Calculated properties

compound, symmetry, method, average electron effective mass [m₀]
LiIn2SbSe2, "I-4m2, no. 119", r2SCAN+rVV10, 0.10
Cs2GaSbCl6, "Fm-3m, no. 225", r2SCAN+rVV10, 0.35
Rb2TlSbBr6, "Fm-3m, no. 225", r²SCAN, 0.31
BaCu2O2, "I41/amd, no. 141", r²SCAN, 0.38